- the reaction RuH* → Ru* + H* on Al-terminated RuAl(100): optB88-vdW//rev-vdW-DF2 (remark: this method puts whole depositions too far uphill) reaction energy with each species adsorbed separately 0.14 eV
- single Cs atom on freestanding 1H-WS2 monolayer with two adjacent S column vacancies (four S atoms missing), adsorption configuration, supercell of 77 atoms excluding the adatom: r²SCAN+rVV10 HOMO energy relative to the vacuum level on the atom's side -4.40 eV, lowest unoccupied molecular orbital (LUMO) energy with respect to the vacuum on the atom's side of the sheet -3.93 eV
- solid Al2(C2H7N2)2(Me)4 (C2H7N2 has SMILES CN(C)[NH-]), hypothetical P-1 molecular crystal with the packing of its Ga counterpart, primitive cell with Z = 1: r²SCAN+rVV10//rev-vdW-DF2 (remark: the same calculation in rev-vdW-DF2 missed its lab check on differences between like compounds; melting and decomposition are ignored; a very soft mode may overstate the entropy and pressure) log₁₀(P_sat/Pa) at 25 °C -0.9, log₁₀(P_sat/Pa) at 75 °C 1.7, log₁₀(P_sat/Pa) at 125 °C 3.6, sublimation temperature at 1 Torr vapor pressure 358 K
- 3C-GaP, O replacing P (O(P)), charge 0, spin 1/2, about C3v symmetry, nucleus: Ga with 4 P at 2.36 Å, 3.87 Å from the atom with the most spin, mean of 3 alike: r²SCAN on HSE06 geometries (remark: the isotropic part lacks core polarization; in a test radical the isotropic part was over 25% off the all-electron value) isotropic hf interaction constant a of ⁶⁹Ga 112 MHz, anisotropic part (A∥ − a_iso)/2 of the ⁶⁹Ga hyperfine interaction 5.38 MHz
- amorphous ternary oxide containing indium and zinc in a mole ratio of 1 to 5, O atom (bonded to 4 Zn; 2.82 Å from the defect) at interstitial H (charge -1; as a hydroxyl; nearest metals Zn at 2.4 Å, Zn at 2.5 Å, Zn at 2.5 Å, Zn at 2.5 Å and Zn at 2.6 Å): r2SCAN (remark: not checked against measurements; a learned potential made the glass; it may ionize in a larger cell; metals trap two of the electrons, and in HSE06 such forms are almost never as stable as charge +1; without the cell's charged background, about 0.2 eV higher per unit of positive charge; with the core hole its sign may differ) initial-state chemical shift of the O 1s binding energy from its mean in the defect-free film 0.17 eV, defect-induced initial-state shift in the O 1s binding energy of the same atom -0.07 eV
- bare β-Si3N4(0001), band of the umbrella of CH3 bonded to N (4 modes per cell) at the reacting site after the step Hf(NEtMe)4 → Hf(NEtMe)3* + NEtMe*, 1.5 nm² cell: r²SCAN+rVV10 (remark: the product may have lower forms) fraction of the band's vibrational character from the assigned motion 68 %
- O vacancy with 2 of its neighboring O swapped for 2 N, near the a-HfO2/a-InGaZn4O7 interface, 0.6 Å deep in a-InGaZn4O7, measured from interface 1: TASK (remark: one site in one model; a metastable level in HSE06; the glass itself may hold the carrier; the defect moves or rebonds away from this site; includes a wider rearrangement of the stack; the same calculation in HSE06 missed its lab check) ε(+2/+1) − E_VBM, a-InGaZn4O7 1.84 eV
- HCl on Ru/Si-terminated RuSi(110) (CsCl prototype): rev-vdW-DF2 (remark: this method missed its lab check) E_ads (negative if bound) -0.25 eV
- a-HfO2 (6.7 OH/nm²), reaction O-H* + HfCp(NMe2)3 → O-Hf(C5H5)(NMe2)2* + HNMe2 (HfCp(NMe2)3 = (cyclopentadienyl)tris(dimethylamido)hafnium) at a full inhibitor layer of aniline (bound by aniline + OH* → C6H6N* + H2O; 4.2 per nm²), A = 1.19 nm², P = 10 Pa: transition-state theory on optB88-vdW//r²SCAN+rVV10 (remark: not checked against measurements; a surface atom is drawn up, over an unknown barrier; an unconfirmed saddle; one patch of a glass that a learned potential made; with estimated vibrations) Arrhenius activation energy for reaction from the adsorbed state (250 °C) 2.09 eV, log k (base 10, k in s⁻¹) for the surface reaction from the adsorbed state at 250 °C -12.0, log10 of the fraction of impinging molecules that react at 250 °C -23.0
- TiI4(a) → TiI3(a) + I(a) on TiN(100)-N/Ti: harmonic transition-state theory on optB88-vdW//rev-vdW-DF2 (remark: the same calculation in rev-vdW-DF2 missed its lab check on barriers; an adsorbed state has a lower form, perhaps behind a barrier; DFT didn't follow the whole path) log₁₀ of the forward rate constant kf (s⁻¹) at 200 °C 11.6, log₁₀ of the forward rate constant kf (s⁻¹) at 300 °C 11.7, log₁₀ of the forward rate constant kf (s⁻¹) at 400 °C 11.7
- gas-phase dissociation Ti(vinyl)Cl3 → TiCl3 + C2H3: ωB97M-V//ωB97X-D3(BJ) (remark: not checked against measurements) bond dissociation energy at 0 K 2.40 eV
- free pair of neutral sodium and silver atoms, b = 0 trajectory on the lowest electronic state found, as a function of relative translational energy: scalar-relativistic Hartree-Fock (remark: not checked against measurements) distance of closest approach r0 at E = 1000 eV 0.502 Å, distance of closest approach r0 at E = 3000 eV 0.3325 Å
- breaking of the Si-Ge bond in a cluster model of SiGe, Si(GeH3)(OH)2-GeH3, on reaction with HF2⁻ in the aqueous phase, plus 3 explicit H2O, etchant conc. 1 M, proceeding associatively: r²SCAN-D4/SMD//B3LYP-D4 (remark: this method missed its lab check) Gibbs free energy of the reactant complex relative to the separated reactants at 25 °C 5.9 kJ mol⁻¹, Gibbs free energy change at 25 °C from the separated reactants to transition state 1 (Si-F bond-forming step) 47.6 kJ mol⁻¹, ΔG for forming the first intermediate, an adduct, from the separate reactants at 25 °C 26.8 kJ mol⁻¹, free energy of the second transition state (Si–Ge bond breaking) relative to the isolated reactants at 25 °C 30.1 kJ mol⁻¹, ΔG(IM2) relative to isolated reactants (bond cleaved, new group on central atom, T = 25 °C) 8.4 kJ mol⁻¹, free energy of the third activated complex (H transfer) relative to the sum of the individual reactant free energies at 25 °C 16.0 kJ mol⁻¹
- gaseous PH2(iPr), name: isopropylphosphine: PBE0-D3(BJ)//ωB97X-D3(BJ) vertical ionization energy 9.17 eV
- gas-phase reaction between MoO2I2 and SiCl3 yielding MoO2I and SiCl3I by abstraction: ωB97X-D3(BJ) ΔS of reaction at 1 bar and 298 K 9.7 J/(mol K), ΔZPVE from reactants to products -0.3 kJ mol⁻¹
- a-Ta2O5 with 4.7 OH/nm², reaction O-Hf(NEtMe)3* + H2O → O-Hf(NEtMe)2(OH)* + HNEtMe (co-reactant's ligand exchange; following O-H* + Hf(NEtMe)4 → O-Hf(NEtMe)3* + HNEtMe; the grafted Hf is bonded to one O and one OH of the surface), slab model with a 1.27 nm² lateral cell: RPBE//r²SCAN+rVV10 (remark: not checked against measurements; one patch of a glass that a learned potential made) adsorption energy of the reactant before it reacts (negative values mean binding) -0.44 eV, reaction energy ΔE, separated reactants → separated products -0.93 eV, best-site reaction energy including product desorption, from separated reactants to separated products (best of the sites found) -1.32 eV, product-complex energy relative to the separated reactants (products adsorbed, not yet desorbed) -0.94 eV, E_des of the gaseous product 0.01 eV